{"compound": "zinc sulfide", "space_group": "F-43m, no. 216", "system": "substitutional S on the Zn site at a perfect screw dislocation, Burgers vector 1/2⟨110⟩, line along ⟨110⟩, core structure: shuffle set, in the middle of a six-membered ring, one defect per 15.2 Å of line", "method": "HSE06 on r²SCAN geometries", "remark": "not checked against measurements", "lowest-formation-energy charge state in the dislocation core, E_F at midgap [e]": -2, "ground-state charge of the defect in bulk material away from the dislocation, E_F at the middle of the band gap [e]": 0.00, "core-site defect level (+2/+1) above bulk E_v [eV]": 0.46, "core-site defect level (+1/0) above bulk E_v [eV]": 0.54, "core-site defect level (0/-2) above bulk E_v [eV]": 1.60, "charge transition level ε(+2/+1) in the bulk, relative to the VBM [eV]": 0.19}
{"compound": "interstitial Ta in a-SiN:H with 20 at.% H", "system": "Fermi level at mid-gap", "method": "r²SCAN+rVV10 on r²SCAN geometries", "remark": "not checked against measurements; the glass is a bond-switching model", "stable charge state q [e]": 1}
{"compound": "an extra Ag atom in amorphous Si4O5N2", "system": "Fermi level at mid-gap", "method": "HSE06 on r²SCAN geometries", "remark": "not checked against measurements; a learned potential made the glass", "stable charge state q [e]": 1}
{"compound": "Si", "space_group": "Fd-3m", "system": "Hf on Si's site at the perfect screw dislocation, Burgers vector 1/2⟨110⟩, line along ⟨110⟩, core structure: glide set, reconstructed with a double period, one defect per 15.4 Å of line", "method": "HSE06 on r²SCAN geometries", "remark": "not checked against measurements", "lowest-formation-energy charge state in the dislocation core, E_F at midgap [e]": 0.00, "ground-state charge of the defect in bulk material away from the dislocation, E_F at the middle of the band gap [e]": 0.00}
{"compound": "an extra Ir atom in amorphous SiOₓ with x = 1.75", "system": "Fermi level at mid-gap", "method": "DD-PBE0 on r²SCAN geometries", "remark": "not checked against measurements; the glass is a bond-switching model; no lower charge was tried", "stable charge state q [e]": 0.00}
{"compound": "an extra Zn atom in borophosphosilicate glass with three B and two P to 14 Si", "system": "Fermi level at mid-gap", "method": "HSE06 on r²SCAN geometries", "remark": "not checked against measurements; the glass is a bond-switching model; no lower charge was tried", "stable charge state q [e]": 1}
{"compound": "amorphous Zn2SiO4 with one added Ru atom", "system": "Fermi level at mid-gap", "method": "HSE06 on r²SCAN geometries", "remark": "not checked against measurements; a learned potential made the glass", "stable charge state q [e]": 2}
{"compound": "amorphous WO3 with one added Mg atom", "system": "Fermi level at mid-gap", "method": "PBEsol on r²SCAN geometries", "remark": "not checked against measurements; a learned potential made the glass", "stable charge state q [e]": 2}
{"compound": "silicon carbide", "space_group": "P6_3mc, no. 186", "system": "interstitial B atom at the Si-type core of the Frank partial of vacancy character, 4H polytype, Burgers vector 1/4[0001], line along ⟨11-20⟩, fault plane (0001), lowest core structure found, one defect per 12.3 Å of line", "method": "HSE06 on r²SCAN geometries", "remark": "not checked against measurements", "lowest-formation-energy charge state in the dislocation core, E_F at midgap [e]": 1, "ground-state charge of the defect in bulk material away from the dislocation, E_F at the middle of the band gap [e]": 1, "core-site defect level (+2/+1) above bulk E_v [eV]": 0.69, "core-site defect level (+1/0) above bulk E_v [eV]": 1.93, "core-site defect level (0/-2) above bulk E_v [eV]": 1.96, "charge transition level ε(+3/+2) in the bulk, relative to the VBM [eV]": 1.02}
{"compound": "amorphous CaMgSi2O6 with one added Ir atom", "system": "Fermi level at mid-gap", "method": "HSE06 on r²SCAN geometries", "remark": "not checked against measurements; a learned potential made the glass", "stable charge state q [e]": 1}
{"compound": "amorphous TiO2 with one added Ir atom", "system": "Fermi level at mid-gap", "method": "r²SCAN+rVV10 on r²SCAN geometries", "remark": "not checked against measurements; a learned potential made the glass", "stable charge state q [e]": 3}
{"compound": "extra W atom in OSG (SiCOH) with a methyl group on every Si", "system": "Fermi level at mid-gap", "method": "DD-PBE0 on r²SCAN geometries", "remark": "not checked against measurements; the glass is a bond-switching model; no lower charge was tried", "stable charge state q [e]": 1}